First-principles data

compound  space group  functional  remark  ΔHf [eV atom⁻¹]  measured
Hf6Si2BC  C2/m, No. 12  vdW-DF-cx  doubtful: it includes the strain energy of another functional's geometry  -0.77  -
CoNi4Sc  F-43m, No. 216  r2SCAN  -  -0.23  -
PdCoLa4N4  Cmmm, No. 65  SevenNet-0 (machine-learned potential)  -  -1.05  -
AlCo3  P4/mmm, No. 123  PET-OMat-S (machine-learned potential)  -  -0.22  -
AlIrNiGa  F-43m  PBEsol  -  -0.57  -
Sc2Al6AsP3  Amm2  PBEsol  doubtful: it relaxed to a cell whose proportions differ from the given one's by over 8%  -0.37  -
Ta2Sc2BC2  P1, No. 1  HSE06  -  -0.59  -
ordered Sr2Zn0.5Cd0.5Sn2OS6  P-4, No. 81  MACE-MPA-0 (machine-learned potential)  -  -1.23  -
UAg2F8  I4/mmm, No. 139  PBEsol  -  -2.38  -
Zr3Ga5  Pmmm  PBEsol  -  -0.60  -
Rb2NbCl6  Fm-3m  AM05  -  -1.78  formation enthalpy = -1619 kJ/mol
GaHg2CuSe3S  Cc, No. 9  MACE-MPA-0 (machine-learned potential)  -  -0.34  -
Ga2CS  I-42d, No. 122  SevenNet-l3i5 (machine-learned potential)  -  -0.15  -
ordered Hf0.25Zr0.75CoPdIn  P-43m, No. 215  LDA  doubtful: it includes the strain energy of another functional's geometry  -0.45  -
AlScAg2STe3  P1, No. 1  r2SCAN  -  -0.72  -
FeY2C2  C2/m, No. 12  r2SCAN  doubtful: it includes the strain energy of another functional's geometry  -0.36  -